Calculated properties

compound & functional & result \\
\hline
AlF2 adsorbed on Al-terminated Ni2Al3(10-11) & rev-vdW-DF2 & minimum Al(ads)-Al(surf) bond distance 2.61 Å; nearest surface Al distance from adsorbate F 1.86 Å; length of the longest Al-F bond within the adsorbed species 1.87 Å \\
adsorbed AlHF on Al-terminated NiAl(100) & rev-vdW-DF2 & minimum Al(ads)-Al(surf) bond distance 2.67 Å; nearest surface Al distance from adsorbate H 1.70 Å; adsorbate Al–F bond length 1.67 Å; adsorbate Al–H bond length 1.80 Å \\